Q: What does r2SCAN meta-GGA give for the (101) face of tetragonal BaSr₄Zn (P4/mmm) (11.6 Å film)?
A: The mean nearest-neighbour (NN) spacing is 3.551 angstrom, the separation of the film's two opposite outermost atomic planes is 10.49 angstrom and the shortest interatomic distance is 3.116 angstrom.

Task: estimate the SCAN result for the (112̄0) face of rhombohedral Li₄SrAs₂ (R3̄m) (6.6 Å film).
Answer: theoretical smallest direct gap 0.976 eV

Q: What does r2SCAN meta-GGA give for monoclinic Ti₂Nb₂In (C2/m)?
A: The mean atomic volume is 18.3 Å³ per atom.

Q: What does r2SCAN meta-GGA give for the (110) face of tetragonal RuPtNiAl₃ (P4mm) (4.3 Å film)?
A: The mean nearest-neighbour (NN) spacing is 2.487 angstrom, the separation of the film's two opposite outermost atomic planes is 2.154 angstrom and the shortest interatomic distance is 2.433 angstrom.

Q: What does HISS give for monoclinic Y₇Ga₃N₂ (P2/m)?
A: The electronic DOS in a window of about ±0.4 eV centered on the Fermi energy is 0.283 states/eV per atom.

Task: estimate the r2SCAN meta-GGA result for AuAsTe4 (C2/m).
Answer: electronic DOS in a window of about ±0.2 eV centered on the Fermi energy 0.478 states/eV per atom

Task: estimate the r2SCAN meta-GGA result for a neutral Sb interstitial in Ta2Ir2AlSb (Fdd2) (24-atom cell).
Answer: largest displacement of a host atom 2.433 angstrom

Task: estimate the MACE-MPA-0 (machine-learned potential) result for a S(N) center (site 4 of 5) in monoclinic In₃Ga₃N₅As (Cm) (1 in 15).
Answer: substitution energy E_sub -1.02 eV

Task: estimate the r²SCAN+rVV10 result for a neutral Agᵢ center in tetragonal Fr₂AgAuCl₆ (I4/mmm) (30-atom cell).
Answer: total magnetization of the cell 1 Bohr magnetons and largest atomic spin magnetic moment 0.295 Bohr magnetons

Task: estimate the r²SCAN+rVV10 result for the (112̄0) face of hexagonal Ni₃C (P6₃22) (11.3 Å film) (remark: doubtful: it includes the strain energy of another functional's geometry).
Answer: E_surf 2.81 J/m2

Task: estimate the PET-OMat-S (machine-learned potential) result for the (100) face of orthorhombic LaCo₂AsN (Cmcm) (7.5 Å film).
Answer: E_surf 1.29 J/m2

Q: What does r2SCAN meta-GGA give for an Al(Ga) center in tetragonal Mn₂ZnGa (P4/mmm) (1 in 8)?
A: The substitution energy E_sub is -0.09 eV.

Q: What does HSE06 hybrid DFT give for the (111) face of cubic Cu₃Sn (Pm3̄m) (4.4 Å film) (remark: doubtful: it includes the strain energy of another functional's geometry)?
A: The E_surf is 0.80 J/m2.

Task: estimate the SOGGA result for orthorhombic CaInClBr₂ (Cmcm).
Answer: theoretical band gap 3.14 eV

Q: What does r²SCAN+rVV10 give for a neutral Ge(Si) center (next to 1 Ge and 3 Sn) in trigonal ordered Sn₀.₂₅Si₀.₂₅Ge₀.₅ (P3m1) (32-atom cell, from the pure elements) (remark: doubtful: it includes the strain energy of another functional's geometry)?
A: The E_form is -0.14 eV.

Q: What does DFT (PBEsol) give for a neutral V(S) center (site 2 of 2) in triclinic HgGa₂S₂Se₂ (P1) (35-atom cell, from the pure elements)?
A: The E_form is 2.04 eV.

Q: What does DFT (PBEsol) give for a neutral Al(Y) center in tetragonal YCuZnAl₂ (I4mm) (25-atom cell) (remark: doubtful: the average over energy may be far from the value at the Fermi level itself, and can even change the other way)?
A: The electronic DOS in a window of about ±0.4 eV centered on the Fermi energy is 0.373 states/eV per atom.

Q: What does r2SCAN meta-GGA give for the (101̄0) face of hexagonal TiCu₂ (P6₃/mmc) (12.5 Å film)?
A: The E_surf is 1.87 J/m2.

Task: estimate the DFT (PBEsol) result for the (112̄0) face of hexagonal Hf₃N (P6₃22) (8.3 Å film).
Answer: electronic DOS in a window of about ±0.2 eV centered on the Fermi energy 1.094 states/eV per atom

Task: estimate the DFT-LDA result for orthorhombic Cu₂GeSe₃ (remark: doubtful: it includes the strain energy of another functional's geometry).
Answer: formation energy from the elements -0.22 eV/atom
When it is measured, the formation enthalpy is -173.9 kJ/mol (298 K, EMF).

Task: estimate the DFT (PBEsol) result for the (100) face of tetragonal CsAlTe₂ (I4/mcm) (4.5 Å film).
Answer: ionization potential 5.04 eV

Q: What does MACE-MPA-0 (machine-learned potential) give for Zr4NiBi2 (I4/mcm)?
A: The frequency of the lowest Γ-point optical mode (negative values denote imaginary frequencies) is 50.72 cm-1.

Q: What does revTPSS give for Cd substituting for Sc in ScNi2AsO6 (R3) (1 in 4) (remark: doubtful: it includes the strain energy of another functional's geometry)?
A: The substitution energy E_sub is 6.82 eV.

Q: What does AM05 give for the (112̄0) face of hexagonal Ti₂VC (P6₃/mmc) (5.9 Å film) (remark: doubtful: it includes the strain energy of another functional's geometry)?
A: The E_surf is 2.47 J/m2.

Q: What does optB88-vdW give for monoclinic FeCo₆Ni₂ (C2/m)?
A: The theoretical band gap is 0.00 eV.

Task: estimate the SCAN+rVV10 result for tetragonal ordered Cs₀.₂Rb₀.₈Br (I4/mmm) (remark: doubtful: it includes the strain energy of another functional's geometry).
Answer: formation energy from the elements -2.11 eV/atom

Q: What does DFT (PBEsol) give for Fe substituting for Rh (next to 12 Rh) in TaRh7 (Fm-3m) (1 in 28)?
A: The substitution energy E_sub is -0.01 eV.

Task: estimate the OFR2 result for tetragonal Ti₄FeNi (P4/mmm).
Answer: electronic DOS in a window of about ±0.2 eV centered on the Fermi energy 0.887 states/eV per atom

Q: What does DFT (PBEsol) give for the (110) face of monoclinic CrRh₂Te₄ (C2/m) (7.5 Å film)?
A: The mean nearest-neighbour (NN) spacing is 2.585 angstrom, the separation of the film's two opposite outermost atomic planes is 6.348 angstrom and the shortest interatomic distance is 2.534 angstrom.

Task: estimate the PET-MAD-S 1.6 (machine-learned potential) result for KHgTlTe (F-43m).
Answer: bulk elastic modulus 20 GPa

Q: What does HSE06 hybrid DFT give for tetragonal RhPdBi₄ (P4/mmm)?
A: The electronic DOS in a window of about ±0.4 eV centered on the Fermi energy is 0.443 states/eV per atom, the modulus of rigidity (Hill average) is 26.02 GPa, the E_VRH is 71.08 GPa, the C11 is 123.2 GPa, the C12 is 81.74 GPa and the C13 is 62.70 GPa.

Q: What does r2SCAN meta-GGA give for the (101) face of tetragonal Cs₂Ga₃ (I4/mmm) (17.3 Å film)?
A: The E_vac − EF is 1.47 eV.